Calculated properties

Zr5TiGeN2Te in Pmmn was studied in DFT (PBEsol), where its density ρ equals 7.33 g cm⁻³, its decomposition energy (negative if stable) equals 36 meV per atom and its density of states at the Fermi energy equals 0.41 per eV per atom. Within r2SCAN meta-GGA, MnNd₃Si₅ in P6̄2m, #189 (remark: 4f moments left out) is found to have a net spin moment of 0.33 μB per atom.